First-principles data

* SrMgBi2 (space group I4/mmm): r2SCAN meta-GGA net magnetic moment 0.00 μB/atom
* Li4PdCd3 (space group I4/mmm): r2SCAN meta-GGA net magnetic moment 0.00 μB/atom
* BaNi2Sb2 (space group I4/mmm): GGA-PBEsol net magnetic moment 0.00 μB/atom
* PdTeSe (space group P3m1): r²SCAN+rVV10 net magnetic moment 0.00 μB/atom
* CsK3AuSb (space group Cmcm): r2SCAN meta-GGA net magnetic moment 0.00 μB/atom
* NbMo2C (space group I4/mmm): r2SCAN meta-GGA net magnetic moment 0.00 μB/atom
* BiHg2BeF7 (space group Cc): HSE06 hybrid DFT net magnetic moment 0.00 μB/atom
* Li4SrN2 (space group I41/amd): r2SCAN meta-GGA net magnetic moment 0.00 μB/atom
* zinc oxide: GGA-PBEsol net magnetic moment 0.00 μB/atom; vs experiment: ZnO (P63mc): saturation moment per atom 0.0045 μB (298 K, defect-induced, 480 nm sputtered oxygen-tuned film; thicker films diamagnetic, SQUID magnetometry)
* Ti2O3F (space group Amm2): r²SCAN+rVV10 net magnetic moment 0.17 μB/atom
* KTlC4 (space group Immm): r²SCAN+rVV10 net magnetic moment 0.00 μB/atom
* AuNbO2Br4 (space group I4/m): r²SCAN+rVV10 net magnetic moment 0.00 μB/atom
* MgSb2O4 (space group P21/c): r2SCAN meta-GGA net magnetic moment 0.00 μB/atom
* TaWC2 (space group P6_3/mmc): r2SCAN meta-GGA net magnetic moment 0.00 μB/atom
* SrZnNF (space group R-3m): r2SCAN meta-GGA net magnetic moment 0.00 μB/atom
* lead hydroxychloride (space group C2/m): rev-vdW-DF2 net magnetic moment 0.00 μB/atom
* InHfS2 (space group R-3m): r²SCAN+rVV10 net magnetic moment 0.00 μB/atom
* SrAu2Al2 (space group I4/mmm): r2SCAN meta-GGA net magnetic moment 0.00 μB/atom
* Y3Pd2Pt4In3 (space group P-3m1): GGA-PBEsol net magnetic moment 0.00 μB/atom
* Y2ThH9 (space group Immm): r2SCAN meta-GGA net magnetic moment 0.00 μB/atom
* Mg3In (space group R-3m): r2SCAN meta-GGA net magnetic moment 0.00 μB/atom
* HfGeH (space group Cmcm): r2SCAN meta-GGA net magnetic moment 0.00 μB/atom
* Al9BAsN9 (space group P3m1): r²SCAN+rVV10 net magnetic moment 0.00 μB/atom
* Li2CuVS4 (space group P-42m): r²SCAN+rVV10 net magnetic moment 0.00 μB/atom
* MgZn2N2 (space group P-3m1): r2SCAN meta-GGA net magnetic moment 0.00 μB/atom
* YPt3H3 (space group P6_3/mmc): r2SCAN meta-GGA net magnetic moment 0.00 μB/atom
* HgTaF6 (space group C2/m): HSE06 hybrid DFT net magnetic moment 0.00 μB/atom
* KZnVO4 (space group I-4): r2SCAN meta-GGA net magnetic moment 0.00 μB/atom
* SrTiCl6 (space group R-3): r²SCAN+rVV10 net magnetic moment 0.00 μB/atom
* magnesium orthostannate (space group R3m): r2SCAN meta-GGA net magnetic moment 0.00 μB/atom
* CsNb2HO5 (space group I4_1md): r2SCAN meta-GGA net magnetic moment 0.00 μB/atom
* Li3Cu2In5O10 (space group R3m): r2SCAN meta-GGA net magnetic moment 0.00 μB/atom